| crystal | system | method | remark | ΔΔE_TS (covered − clean, each vs. gas phase) [eV] |
|---|---|---|---|---|
| Ru(acac)3* ⟶ Ru(CH₃C(O)CHC(CH₂)O)(acac)2* + H* over Ru(101̄5) at a precoverage of 10.6 B nm⁻² | 1.69 nm² cell, acac: acetylacetonate | r²SCAN+rVV10//rev-vdW-DF2 | the same calculation in rev-vdW-DF2 missed its lab check on clean surfaces' barriers; the surface itself rearranges; the search may have missed a lower arrangement of the layer; it binds differently on the clean surface | 2.78 |
| the reaction AlH3(N(CH3)3)* → AlH3* + N(CH3)3* on Mo(110) precovered with 2.3 (Cp) per nm² | 1.75 nm² cell | optB88-vdW//rev-vdW-DF2 | the same calculation in rev-vdW-DF2 missed its lab check on clean surfaces' barriers; the clean surface was searched harder than the layer; the clean surface's cell may differ in width | -0.25 |